Simulation summary

Compound; Case; Functional; Remark; O-Ir bond distance [Å]; O–C bond length to the adsorbate [Å]
0.25 ML O(fcc)/Ir(111)-(2×2); "surface O atom (bonded to Ir, and to C of the adsorbate; 0.8 Å above the adsorbate-free surface's top heavy atom) beside reacted CH2 (split into CH (on Ir and O) and H (on Ir)), coverage 0.98 per nm²"; r2SCAN+rVV10; other products may be lower; 2.17; 1.25